First-principles data

When bis(cyclopentadienyl)nickel adsorbed on a full inhibitor layer of (dimethylamino)trimethylsilane (bound by SiMe3(NMe2) + H* → SiC3H9* + C2H7N; 0.7 per nm²) on SiOCH model surface of methylated a-SiO2 (2.8 Si-CH3/nm², 1.4 OH/nm²) (1.45 nm² cell) is calculated with transition-state theory on r2SCAN+rVV10 (remark: not checked against measurements; one patch of a glass that a learned potential made; the slab may have a lower form; with estimated vibrations), the Arrhenius Ea for molecular desorption at 250 °C is 0.46 eV, the log10(A_des / s⁻¹) for molecular desorption at 250 °C is 16.2, the log10[k_des,mol (s⁻¹)] at 150 °C is 10.6, the log10[k_des,mol (s⁻¹)] at 250 °C is 11.7 and the log10[k_des,mol (s⁻¹)] at 350 °C is 12.4.

When MoF6 adsorbed on a full inhibitor layer of 3-hexyne (bound by hexyne → C6H9* + ½ H2; 3.3 per nm²) on clean Mo(110) (1.54 nm² cell) is calculated with transition-state theory on optB88-vdW//r2SCAN+rVV10 (remark: not checked against measurements; it binds more strongly between the inhibitors; the adsorbed precursor is ionized, so this holds only at about one per cell; with estimated vibrations), the Arrhenius Ea for molecular desorption at 400 °C is 1.28 eV, the log10[k_des,mol (s⁻¹)] at 250 °C is 3.0, the log10[k_des,mol (s⁻¹)] at 400 °C is 5.8 and the log10[k_des,mol (s⁻¹)] at 550 °C is 7.5.

We ran transition-state theory on rev-vdW-DF2//r2SCAN+rVV10 on tetrakis(dimethylamido)hafnium adsorbed on a full inhibitor layer of (dimethylamino)trimethylsilane (bound by SiMe3(NMe2) → SiC3H9* + C2H6N*; 0.8 per nm²) on unpassivated a-HfO2 slab without adsorbates (1.19 nm² cell) (remark: not checked against measurements; one patch of a glass that a learned potential made; with estimated vibrations) and found that its Arrhenius Ea for molecular desorption at 250 °C is 1.34 eV, its log10[k_des,mol (s⁻¹)] at 150 °C is 9.7 and its log10[k_des,mol (s⁻¹)] at 250 °C is 12.8.

We ran transition-state theory on optB88-vdW//r2SCAN+rVV10 on H2O adsorbed on a full inhibitor layer of CF3COOH (bound by CF3COOH → C2O2F3* + ½ H2; 6.3 per nm²) on clean Ru(0001) (1.57 nm² cell) (remark: r2SCAN+rVV10 missed its lab check on layers' densities and losses) and found that its Arrhenius Ea for molecular desorption at 250 °C is 0.97 eV, its log10[k_des,mol (s⁻¹)] at 150 °C is 5.6, its log10[k_des,mol (s⁻¹)] at 250 °C is 7.8, its log10[k_des,mol (s⁻¹)] at 350 °C is 9.3 and its log10[k_des,mol (s⁻¹)] at 450 °C is 10.4.

When MoCl5 adsorbed on a full inhibitor layer of benzoic acid (bound by PhCOOH → C7H5O2* + ½ H2; 5.6 per nm²), less one molecule per cell, on bare TiN(100) (1.78 nm² cell) is calculated with transition-state theory on optB88-vdW//r2SCAN+rVV10 (remark: not checked against measurements; each molecule is taken to wait as the bound ion; the adsorbed precursor is ionized, so this holds only at about one per cell; with estimated vibrations), the Arrhenius Ea for molecular desorption at 400 °C is 1.70 eV, the log10[k_des,mol (s⁻¹)] at 250 °C is 0.4, the log10[k_des,mol (s⁻¹)] at 400 °C is 4.1 and the log10[k_des,mol (s⁻¹)] at 550 °C is 6.4.

When bis(acetylacetonato)dioxomolybdenum adsorbed on a full inhibitor layer of butanethiol (bound by BuSH → C4H9S* + ½ H2; 6.1 per nm²), less one molecule per cell, on clean W(110) (1.48 nm² cell) is calculated with transition-state theory on r2SCAN+rVV10 (remark: not checked against measurements; the reference layer relaxed to a lower form; with estimated vibrations), the Arrhenius Ea for molecular desorption at 250 °C is 0.81 eV, the log10(A_des / s⁻¹) for molecular desorption at 250 °C is 18.6, the log10[k_des,mol (s⁻¹)] at 150 °C is 8.9, the log10[k_des,mol (s⁻¹)] at 250 °C is 10.7 and the log10[k_des,mol (s⁻¹)] at 350 °C is 12.0.

We ran transition-state theory on rev-vdW-DF2//r2SCAN+rVV10 on HfCl4 adsorbed on uncovered t-W2N(001), β-Mo2N prototype (1.46 nm² cell) (remark: not checked against measurements; its electronic state is in doubt; the slab has a lower form) and found that its Arrhenius Ea for molecular desorption at 250 °C is 3.90 eV, its log10[k_des,mol (s⁻¹)] at 150 °C is -27.7, its log10[k_des,mol (s⁻¹)] at 250 °C is -18.8, its log10[k_des,mol (s⁻¹)] at 350 °C is -12.8 and its log10[k_des,mol (s⁻¹)] at 450 °C is -8.5.

We ran transition-state theory on r2SCAN+rVV10 on methoxo(methyl)bis(methylcyclopentadienyl)hafnium adsorbed on amorphous Si2N2O slab bearing NH2 (1.7 nm⁻²), OH (3.4 nm⁻²) and NH (3.4 nm⁻²) (1.18 nm² cell) (remark: not checked against measurements; one patch of a glass that a learned potential made; the slab has a lower form) and found that its Arrhenius Ea for molecular desorption at 250 °C is 1.02 eV, its log10(A_des / s⁻¹) for molecular desorption at 250 °C is 18.8, its log10[k_des,mol (s⁻¹)] at 150 °C is 6.6, its log10[k_des,mol (s⁻¹)] at 250 °C is 9.0, its log10[k_des,mol (s⁻¹)] at 350 °C is 10.6 and its log10[k_des,mol (s⁻¹)] at 450 °C is 11.7.

We ran transition-state theory on ωB97M-V//r2SCAN+rVV10 on H2 adsorbed on Si(100)-(2×1), with one H on each dimer atom, carrying the product of Si-H* + Ru(C6H6)(chd) → Si-Ru(C6H6)(chd·H)* (1.18 nm² cell) (remark: not checked against measurements) and found that its Arrhenius Ea for molecular desorption at 250 °C is 0.02 eV, its log10[k_des,mol (s⁻¹)] at 150 °C is 12.1, its log10[k_des,mol (s⁻¹)] at 250 °C is 12.1, its log10[k_des,mol (s⁻¹)] at 350 °C is 12.1 and its log10[k_des,mol (s⁻¹)] at 450 °C is 12.1.

We ran transition-state theory on rev-vdW-DF2//r2SCAN+rVV10 on MoCl5 adsorbed on a full inhibitor layer of butylphosphonic acid (bound by BuPO3H2 → PC4H10O3* + ½ H2; 4.8 per nm²) on clean Pt(111) (1.67 nm² cell) (remark: not checked against measurements; with estimated vibrations) and found that its Arrhenius Ea for molecular desorption at 400 °C is 0.72 eV, its log10[k_des,mol (s⁻¹)] at 250 °C is 11.2 and its log10[k_des,mol (s⁻¹)] at 400 °C is 12.8.

We ran transition-state theory on HSE06-D3(BJ)//r2SCAN+rVV10 on diethylzinc adsorbed on a full inhibitor layer of (dimethylamino)trimethylsilane (bound by SiMe3(NMe2) + H* → SiC3H9* + C2H7N; 2.7 per nm²), less one molecule per cell, on amorphous Al2O3 with 7.2 OH/nm² (1.11 nm² cell) (remark: not checked against measurements; one patch of a glass that a learned potential made; the slab has a lower form; with estimated vibrations) and found that its Arrhenius Ea for molecular desorption at 250 °C is 1.25 eV, its log10[k_des,mol (s⁻¹)] at 150 °C is 3.8, its log10[k_des,mol (s⁻¹)] at 250 °C is 6.7 and its log10[k_des,mol (s⁻¹)] at 350 °C is 8.6.

We ran transition-state theory on HSE06-D3(BJ)//r2SCAN+rVV10 on Mo(CO)6 adsorbed on a full inhibitor layer of octylphosphonic acid (bound by OctPO3H2 + NH2* → PC8H18O3* + NH3; 4.3 per nm²), less one molecule per cell, on amorphous Si3N4 with 4.3 NH2 and 4.3 NH per 100 Å² of surface (1.16 nm² cell) (remark: not checked against measurements; one patch of a glass that a learned potential made; the reference layer relaxed to a lower form; the slab has a lower form; with estimated vibrations) and found that its Arrhenius Ea for molecular desorption at 250 °C is 0.42 eV, its log10[k_des,mol (s⁻¹)] at 150 °C is 11.4, its log10[k_des,mol (s⁻¹)] at 250 °C is 12.4 and its log10[k_des,mol (s⁻¹)] at 350 °C is 13.0.

We ran transition-state theory on rev-vdW-DF2//r2SCAN+rVV10 on RuO4 adsorbed on a full inhibitor layer of isopropanol (bound by iPrOH → C3H7O* + ½ H2; 3.4 per nm²), less one molecule per cell, on clean Cu(111) (1.48 nm² cell) (remark: not checked against measurements; the inhibitors move aside, over an unknown barrier; with estimated vibrations) and found that its Arrhenius Ea for molecular desorption at 250 °C is 2.68 eV, its log10[k_des,mol (s⁻¹)] at 150 °C is -14.9, its log10[k_des,mol (s⁻¹)] at 250 °C is -8.8 and its log10[k_des,mol (s⁻¹)] at 350 °C is -4.6.

When bis(ethylcyclopentadienyl)ruthenium adsorbed on a full inhibitor layer of pyridine (bound by pyridine → pyridine*; 1.9 per nm²) on disordered RuO2 on Ru(0001) with an OH density of 3.8 nm⁻² (ruthenium native-oxide model) (1.57 nm² cell) is calculated with transition-state theory on r2SCAN+rVV10 (remark: not checked against measurements; one patch of a glass that a learned potential made; the reference layer relaxed to a lower form; with estimated vibrations), the Arrhenius Ea for molecular desorption at 250 °C is 1.05 eV, the log10(A_des / s⁻¹) for molecular desorption at 250 °C is 18.2, the log10[k_des,mol (s⁻¹)] at 150 °C is 5.7, the log10[k_des,mol (s⁻¹)] at 250 °C is 8.1 and the log10[k_des,mol (s⁻¹)] at 350 °C is 9.7.

When tetrakis(dimethylamido)hafnium adsorbed on a full inhibitor layer of butylphosphonic acid (bound by BuPO3H2 → PC4H10O3* + H*; 2.8 per nm²), less one molecule per cell, on Co native oxide surface model: wurtzite CoO(0001), 5.7 OH/nm², all bridging (1.40 nm² cell) is calculated with transition-state theory on r2SCAN+rVV10 (remark: not checked against measurements; with estimated vibrations), the Arrhenius Ea for molecular desorption at 250 °C is 1.03 eV, the log10(A_des / s⁻¹) for molecular desorption at 250 °C is 22.3, the log10[k_des,mol (s⁻¹)] at 150 °C is 10.0 and the log10[k_des,mol (s⁻¹)] at 250 °C is 12.3.

We ran transition-state theory on optB88-vdW//r2SCAN+rVV10 on tetrakis(dimethylamido)zirconium adsorbed on a full inhibitor layer of butanethiol (bound by BuSH + OH* → C4H9S* + H2O; 3.0 per nm²), less one molecule per cell, on hydroxylated m-ZrO2(-111) with 4.5 bridging OH/nm² (1.33 nm² cell) (remark: not checked against measurements; it binds more strongly between the inhibitors; with estimated vibrations) and found that its Arrhenius Ea for molecular desorption at 250 °C is 1.49 eV, its log10[k_des,mol (s⁻¹)] at 150 °C is 7.5 and its log10[k_des,mol (s⁻¹)] at 250 °C is 10.9.

We ran transition-state theory on r2SCAN+rVV10 on HfCl4 adsorbed on a full inhibitor layer of butanethiol (bound by BuSH → C4H9S* + ½ H2; 5.7 per nm²), less one molecule per cell, on clean Ir(111) (1.59 nm² cell) (remark: not checked against measurements; with estimated vibrations) and found that its Arrhenius Ea for molecular desorption at 250 °C is 1.00 eV, its log10(A_des / s⁻¹) for molecular desorption at 250 °C is 17.3, its log10[k_des,mol (s⁻¹)] at 150 °C is 5.4, its log10[k_des,mol (s⁻¹)] at 250 °C is 7.7 and its log10[k_des,mol (s⁻¹)] at 350 °C is 9.2.